According to vdW-DF-C09, BaIr2Pd (R3m, no. 160) has an electronic density of states near the Fermi level (within about 0.2 eV) of 1.064 states/eV per atom and an average Fermi velocity of 2.360 10⁵ m/s.